DFT results

crystal & space group & method & result \\
\hline
F6 Pa1 Pb1 & Fm-3m & r²SCAN & volume per atom 25.3 Å³/atom \\
Cl6 Li2 Mg1 Sr1 & R3 & r²SCAN + spin-orbit coupling & valence-band spin splitting 0.00 meV; magnitude of the conduction-band spin splitting 0.00 meV \\